First-principles data

[HSE06] diamond (C), gold substitutional (Au_C), charge 0, spin 3/2, about Td symmetry, nucleus: C with 4 C at 1.49 to 1.56 Å, 2.59 Å from the atom with the most spin, mean of 12 alike: isotropic ¹³C hyperfine coupling a = -4.06 MHz, axial ¹³C hyperfine coupling b (A∥ = a + 2b) = 0.53 MHz, net spin on the atom (in its Voronoi cell) = 0.009 electrons, net s spin on the atom (in its PAW sphere) = -0.002 electrons, net p spin on the atom (in its PAW sphere) = -0.007 electrons